First-principles data

Within r2SCAN meta-GGA, As1 Mn1 Ru1 (P-62m, hexagonal) is found to have a 400–700 nm absorption cross section per volume of a sphere in water in the small-particle limit of 9.9 μm²/μm³ and a 700–1350 nm absorption cross section per volume of a sphere in water in the small-particle limit of 4.2 μm²/μm³. Within r2SCAN meta-GGA, In1 Y4 Zn1 (P4/mmm, tetragonal) is found to have a 400–700 nm absorption cross section per volume of a sphere in water in the small-particle limit of 18 μm²/μm³ and a 700–1350 nm absorption cross section per volume of a sphere in water in the small-particle limit of 6.5 μm²/μm³. Ni1 Ru1 Sc1 Y1 (F-43m, cubic) was studied in r2SCAN meta-GGA, where its 400–700 nm absorption cross section per volume of a sphere in water in the small-particle limit equals 18 μm²/μm³ and its 700–1350 nm absorption cross section per volume of a sphere in water in the small-particle limit equals 5.9 μm²/μm³. Within r2SCAN meta-GGA, La10Ga3Bi3 (P-62m) is found to have a 400–700 nm absorption cross section per volume of a sphere in water in the small-particle limit of 19 μm²/μm³ and a 700–1350 nm absorption cross section per volume of a sphere in water in the small-particle limit of 5.3 μm²/μm³. La5Ru2Ge (I4/mcm) was studied in r2SCAN meta-GGA, where its 400–700 nm absorption cross section per volume of a sphere in water in the small-particle limit equals 12 μm²/μm³ and its 700–1350 nm absorption cross section per volume of a sphere in water in the small-particle limit equals 3.8 μm²/μm³. Within r2SCAN meta-GGA, Cu2 La3 Pd3 (Cmcm, orthorhombic) is found to have a 400–700 nm absorption cross section per volume of a sphere in water in the small-particle limit of 18 μm²/μm³ and a 700–1350 nm absorption cross section per volume of a sphere in water in the small-particle limit of 5.7 μm²/μm³. Hf1 Pd8 (I4/mmm, tetragonal) was studied in r2SCAN meta-GGA, where its 400–700 nm absorption cross section per volume of a sphere in water in the small-particle limit equals 15 μm²/μm³ and its 700–1350 nm absorption cross section per volume of a sphere in water in the small-particle limit equals 4.8 μm²/μm³. Within r2SCAN meta-GGA, Ag4 Pd1 Sr1 (F-43m, cubic) is found to have a 400–700 nm absorption cross section per volume of a sphere in water in the small-particle limit of 32 μm²/μm³ and a 700–1350 nm absorption cross section per volume of a sphere in water in the small-particle limit of 3.4 μm²/μm³. Ca3 Cd2 Tl1 (Cmmm, orthorhombic) was studied in r2SCAN meta-GGA, where its 400–700 nm absorption cross section per volume of a sphere in water in the small-particle limit equals 31 μm²/μm³ and its 700–1350 nm absorption cross section per volume of a sphere in water in the small-particle limit equals 6.9 μm²/μm³. CaLa2Cu (P4/mmm) was studied in r2SCAN meta-GGA, where its 400–700 nm absorption cross section per volume of a sphere in water in the small-particle limit equals 31 μm²/μm³ and its 700–1350 nm absorption cross section per volume of a sphere in water in the small-particle limit equals 6.2 μm²/μm³. Within r²SCAN+rVV10, Cu3 Te3 Tl1 (R-3, rhombohedral) is found to have a 400–700 nm absorption cross section per volume of a sphere in water in the small-particle limit of 13 μm²/μm³ and a 700–1350 nm absorption cross section per volume of a sphere in water in the small-particle limit of 17 μm²/μm³. Within r2SCAN meta-GGA, Cu2GaAl2 (Pmmn) is found to have a 400–700 nm absorption cross section per volume of a sphere in water in the small-particle limit of 8.3 μm²/μm³ and a 700–1350 nm absorption cross section per volume of a sphere in water in the small-particle limit of 4.4 μm²/μm³.